{"formula": "full-Heusler Co₂FeAl", "case": "Cu_Co defect, 1 in 16", "xc": "PBEsol+DMFT", "maximum PM-phase persistent d-shell moment [μ_B]": 2.551, "largest instantaneous d-shell magnetic moment [μ_B]": 2.765}
{"formula": "TiMo₃S₇Te", "sg": "P3m1, #156", "case": "neutral Mo_S defect (site 6 of 7), 36-atom cell", "xc": "PBEsol+DMFT", "maximum PM-phase persistent d-shell moment [μ_B]": 2.336, "largest instantaneous d-shell magnetic moment [μ_B]": 2.773}
{"formula": "CrMn2AuN", "sg": "P2", "xc": "PBEsol+DMFT", "maximum PM-phase persistent d-shell moment [μ_B]": 3.191, "largest instantaneous d-shell magnetic moment [μ_B]": 3.437}
{"formula": "BaMnS2O8", "sg": "R-3", "case": "neutral O vacancy (3-fold site), 36-atom cell", "xc": "PBEsol+DMFT", "maximum PM-phase persistent d-shell moment [μ_B]": 4.869, "largest instantaneous d-shell magnetic moment [μ_B]": 4.883}
{"formula": "Cu2HgSnTe4", "sg": "I-42m", "case": "Ti substituting for Hg, 1 in 4", "xc": "PBEsol+DMFT", "maximum PM-phase persistent d-shell moment [μ_B]": 1.622, "largest instantaneous d-shell magnetic moment [μ_B]": 2.120}
{"formula": "LiFeTi₂O₆", "sg": "R3, #146", "xc": "PBEsol+DMFT", "remark": "not the ground state", "maximum PM-phase persistent d-shell moment [μ_B]": 4.665, "largest instantaneous d-shell magnetic moment [μ_B]": 4.699}
{"formula": "diiron silicide", "sg": "P-3m1, #164", "case": "Os_Fe defect (next to 8 Fe), 1 in 24", "xc": "PBEsol+DMFT", "maximum PM-phase persistent d-shell moment [μ_B]": 2.356, "largest instantaneous d-shell magnetic moment [μ_B]": 2.614}
{"formula": "TiNbWAl", "sg": "P4mm, #99", "xc": "PBEsol+DMFT", "maximum PM-phase persistent d-shell moment [μ_B]": 0.088, "largest instantaneous d-shell magnetic moment [μ_B]": 1.740, "quasiparticle mass enhancement factor m*/mb": 1.083}
{"formula": "MgTiFe₄", "sg": "F-43m, #216", "case": "Nb_Ti defect, 1 in 4", "xc": "PBEsol+DMFT", "maximum PM-phase persistent d-shell moment [μ_B]": 1.184, "largest instantaneous d-shell magnetic moment [μ_B]": 2.099}
{"formula": "Ag₂CrO₂", "case": "(10-10) film, about 10 Å thick, with Au for the outermost Ag", "xc": "PBEsol+DMFT", "maximum PM-phase persistent d-shell moment [μ_B]": 2.877, "largest instantaneous d-shell magnetic moment [μ_B]": 3.037}
{"formula": "FeIr₆Pt", "sg": "P4/mmm, #123", "xc": "PBEsol+DMFT", "maximum PM-phase persistent d-shell moment [μ_B]": 0.914, "largest instantaneous d-shell magnetic moment [μ_B]": 2.053}
{"formula": "Co₂Pt₂Ni₃", "sg": "R-3m, #166", "case": "Fe_Ni defect (next to 6 Co and 6 Ni), 16.7% Fe", "xc": "PBEsol+DMFT", "maximum PM-phase persistent d-shell moment [μ_B]": 2.096, "largest instantaneous d-shell magnetic moment [μ_B]": 2.543}
{"formula": "Ni₅GeAs₂ (001) surface", "sg": "Immm, #71", "case": "11.2 Å film", "xc": "PBEsol+DMFT", "maximum PM-phase persistent d-shell moment [μ_B]": 0.072, "largest instantaneous d-shell magnetic moment [μ_B]": 1.003, "quasiparticle mass enhancement factor m*/mb": 1.365}
{"formula": "VCuGa₂", "sg": "P4/mmm, #123", "case": "Ag_Cu defect, 1 in 8", "xc": "PBEsol+DMFT", "maximum PM-phase persistent d-shell moment [μ_B]": 0.345, "largest instantaneous d-shell magnetic moment [μ_B]": 1.940}
{"formula": "niobium(II) sulfide", "sg": "P3m1, #156", "case": "Na_Nb defect, 1 in 18", "xc": "PBEsol+DMFT", "maximum PM-phase persistent d-shell moment [μ_B]": 0.113, "largest instantaneous d-shell magnetic moment [μ_B]": 1.722}
{"formula": "CoNi₅ (11-20) surface", "sg": "P-6m2, #187", "case": "3.7 Å film", "xc": "PBEsol+DMFT", "maximum PM-phase persistent d-shell moment [μ_B]": 1.687, "largest instantaneous d-shell magnetic moment [μ_B]": 1.910}
{"formula": "FeCoNi₃ (110) surface", "sg": "I4mm, #107", "case": "3.5 Å film", "xc": "PBEsol+DMFT", "maximum PM-phase persistent d-shell moment [μ_B]": 2.807, "largest instantaneous d-shell magnetic moment [μ_B]": 2.928}
{"formula": "TbNi2Ge2", "sg": "I4/mmm", "case": "(100) surface, 4.0 Å film", "xc": "PBEsol+DMFT", "maximum PM-phase persistent d-shell moment [μ_B]": 0.054, "largest instantaneous d-shell magnetic moment [μ_B]": 0.988, "quasiparticle mass enhancement factor m*/mb": 1.124}
{"formula": "Rh₆Ni₅", "sg": "P-1, #2", "xc": "PBEsol+DMFT", "maximum PM-phase persistent d-shell moment [μ_B]": 0.239, "largest instantaneous d-shell magnetic moment [μ_B]": 1.292, "quasiparticle mass enhancement factor m*/mb": 1.570}
{"formula": "CrIr₃", "sg": "Pm-3m, #221", "case": "Pt_Ir defect, 1 in 24", "xc": "PBEsol+DMFT", "maximum PM-phase persistent d-shell moment [μ_B]": 1.187, "largest instantaneous d-shell magnetic moment [μ_B]": 2.322}
{"formula": "NbSi₇N₈O₄", "sg": "P1, #1", "case": "close pair", "xc": "PBEsol+DMFT", "maximum PM-phase persistent d-shell moment [μ_B]": 0.041, "largest instantaneous d-shell magnetic moment [μ_B]": 1.462}
{"formula": "triclinic cupric tungstate (110) surface", "case": "3.4 Å film", "xc": "PBEsol+DMFT", "remark": "not the ground state", "maximum PM-phase persistent d-shell moment [μ_B]": 0.840, "largest instantaneous d-shell magnetic moment [μ_B]": 0.938}
{"formula": "Nd₂Fe₂O₃Se₂", "sg": "I4/mmm, #139", "xc": "PBEsol+DMFT", "maximum PM-phase persistent d-shell moment [μ_B]": 3.745, "largest instantaneous d-shell magnetic moment [μ_B]": 3.783}
{"formula": "InMnGaF6", "sg": "P312", "case": "neutral F interstitial, 27-atom cell", "xc": "PBEsol+DMFT", "maximum PM-phase persistent d-shell moment [μ_B]": 4.905, "largest instantaneous d-shell magnetic moment [μ_B]": 4.914}